Computed values

compound, system, functional, mean 2D Young's modulus [N/m]
Ga2SeTe, two-dimensional crystal, DFT-LDA, 67.17
bismuthyl bromide, two-dimensional crystal, r2SCAN meta-GGA, 90.56